DFT results

When the reaction MoCl5 → MoCl4* + Cl* at a full inhibitor layer of butylphosphonic acid (bound by BuPO3H2 → PC4H10O3* + ½ H2; 5.9 per nm²), less one molecule per cell, on clean molybdenum (110) surface (surface cell area 1.54 nm², p = 10 Pa) is calculated with transition-state theory on optB88-vdW//r2SCAN+rVV10 (remark: not checked against measurements; a product has no bond to the surface, and might desorb; an unconfirmed saddle; each molecule is taken to wait as the bound ion; the adsorbed precursor is ionized, so this holds only at about one per cell; the inhibitors move aside, over an unknown barrier; the product can fall back, so it assumes a further step that takes 1 s; the reference layer relaxed to a lower form; with estimated vibrations), the log10 of the net rate per site in s⁻¹, ignoring competing reactions (250 °C) is -4.7, the log10 of the net rate per site in s⁻¹, ignoring competing reactions (400 °C) is -3.9 and the log10 of the net rate per site in s⁻¹, ignoring competing reactions (550 °C) is -4.2. We ran HSE06 ΔSCF on an In atom (bonded to 5 O at 2.10 to 2.20 Å; 6.7 Å into the amorphous InGa3Zn2O8 from the interface) in a stack of a-Al₂O₃-coated a-InGa₃Zn₂O₈ (remark: atoms' shifts narrowly missed their lab check; one small model of the interface) and found that its core-level In 3d binding-energy shift (relative to the mean line inside the amorphous InGa3Zn2O8) is 0.07 eV. We ran DFT (r2SCAN) on ZrO₂ (Pca2₁) doped with Ti at 6.25% of the cation sublattice ((001) thin film under 0% biaxial strain, one quasirandom Zr₃₀Ti₂O₆₄ supercell) (remark: not checked against measurements) and found that its lattice constant a is 5.288 Å, its lattice constant b is 5.053 Å and its lattice constant c is 5.085 Å. When a Pca2_1 ZrO₂ (011) slab in vacuum (12 cation layers) (polar c axis, 1 O²⁻ moved from the negative face to the positive face per 1×2 surface supercell of 76 Å²) is calculated with PBEsol on r2SCAN+rVV10 geometries (remark: not checked against measurements; rough, as the bare film leaves this phase), the energy change from the bare film (per pair of charges put on the faces, negative if favorable) is 1.880 eV. We ran HSE06 ΔSCF on r2SCAN+rVV10 geometries on a C atom (bonded to 2 C and N) of intact adsorbed aniline on bare (0001) face of beta-Si₃N₄ (at a coverage of 0.67/nm²) (remark: not checked against measurements; the surface is metastable, as it has a lower form) and found that its core-level C 1s binding-energy shift (relative to C bonded to N and 2 C in gaseous aniline) is -0.18 eV. We ran rev-vdW-DF2 on an ordered monolayer of the alkene C14H28 (Si-H* + R-CH=CH2 → Si-CH2CH2R*, R = dodecyl) on hydrogen-terminated silicon (111) surface with a single hydrogen atom on every outermost silicon atom (grafting density 3.91 molecules/nm², 2 per simulation cell) and found that its number of gauche bonds in the tails is 0 per cell, its mean number of bonds to the surface is 1 per molecule and its mean bond length from the molecule's C to the surface's Si is 1.92 Å. When Ir on Si's site in zinc-blende SiGe (F-43m) (an ordered alloy, in its lowest form at each charge) is calculated with DD-r2SCAN (remark: the same atoms are lower as another defect; the spin is unsure; not checked against measurements), the transition level above valence band (0/-1) is 0.87 eV, the pressure coefficient of the transition level's height above the valence band (0/-1) is -3 meV/GPa and the pressure coefficient of the transition level's depth below the conduction band (0/-1) is -14 meV/GPa. We ran rev-vdW-DF2//r2SCAN+rVV10 on the reaction MoO2Cl2 → MoO2Cl* + Cl* at a full inhibitor layer of butanethiol (bound by BuSH + OH* → C4H9S* + H2O; 5.2 per nm²) on amorphous InGaZnO4 with 6.9 OH per nm² (1.16 nm² cell) (remark: not checked against measurements; one patch of a glass that a learned potential made; the slab has a lower form) and found that its reaction energy (from the separated reactants to the adsorbed products) is 0.28 eV.